Formula, Symmetry, Method, Result
FeSi2O6, C2/c, r2SCAN+U+rVV10, "electrons per atom (filled shells, Fe 3d) 5.6; band centre from the valence band top (filled shells, Fe 3d) -5.22 eV; electrons per atom (filled shells, Si 3p) 0.9; band centre from the valence band top (filled shells, Si 3p) -4.73 eV; electrons per atom (filled shells, O 2p) 5.1; band centre from the valence band top (filled shells, O 2p) -2.84 eV"
orthorhombic UAl₄, "Imma, No. 74", r²SCAN, "electrons per atom (filled shells, U 6d) 3.3; band centre from the Fermi level (filled shells, U 6d) -2.71 eV; electrons per atom (filled shells, U 5f) 2.9; band centre from the Fermi level (filled shells, U 5f) -0.67 eV; electrons per atom (filled shells, Al 3p) 1.9; band centre from the Fermi level (filled shells, Al 3p) -3.31 eV"
monoclinic Sr₃Th₂UN₆, "C2/m, No. 12", r²SCAN, "electrons per atom (filled shells, U 5f) 2.6; band centre from the Fermi level (filled shells, U 5f) -2.19 eV; electrons per atom (filled shells, N 2p) 4.1; band centre from the Fermi level (filled shells, N 2p) -3.37 eV"
tetragonal Y₂Ir₄InSn₃, "P-4m2, No. 115", r²SCAN, "electrons per atom (filled shells, Y 4d) 1.8; band centre from the Fermi level (filled shells, Y 4d) -2.55 eV; electrons per atom (filled shells, Ir 5d) 8.2; band centre from the Fermi level (filled shells, Ir 5d) -2.59 eV; electrons per atom (filled shells, In 5s) 1.1; band centre from the Fermi level (filled shells, In 5s) -6.39 eV"